crystal; space group; case; theory; remark; result
alpha-quartz SiO2; -; Zr–C complex (Zr_Si–C_Si), charge 0, atom: Zr with 4 O at 1.93 to 1.97 Å, part of the defect; HSE06 ΔSCF on r2SCAN geometries; such values missed their lab check, which had only other elements; Zr 3d core-level binding energy shift relative to substitutional Zr on the Si site in charge state 0 0.20 eV
low-density amorphous structure of InGaZnO4 at 4.75 grams per cubic centimetre; -; "O atom (bonded to 3 Ga; 2.79 Å from the defect) at an O vacancy (charge +2; the missing O was bonded to 2 Ga and 1 Zn; nearest metals Ga at 2.5 Å, Ga at 2.9 Å, Zn at 3.0 Å, Ga at 3.6 Å and In at 3.8 Å)"; HSE06 on r2SCAN geometries; "such values missed their lab check; a learned potential made the glass"; ¹⁷O C_Q 5.01 MHz
freestanding HfO2 membrane with (001) faces and 6 cation layers, derived from the polar oIII polymorph (Pca2_1); -; biaxially strained by -3%, positive and negative faces capped with OH⁻ and H⁺ respectively, 1 of each per 25 Å² cell, polar axis [001]; r2SCAN on r2SCAN+rVV10 geometries; "not checked against measurements; rough, as the bare film leaves this phase"; ΔE per surface charge pair added by H2O uptake, vs. the bare slab (negative if favorable) -0.609 eV
diamond cubic Si; #227; C–Sn complex (C_i–Sn_Si), charge +1, Cs symmetry, atom: the defect's C, with 3 Si as neighbours; r2SCAN; -; "Einstein frequency along the stiffest axis (all other atoms fixed) 901 1/cm; Einstein-oscillator wavenumber ν̃_E for one atom vibrating along its second-stiffest axis in an otherwise rigid lattice 688 1/cm; single-atom vibrational frequency in the softest direction with all other atoms frozen 290 1/cm"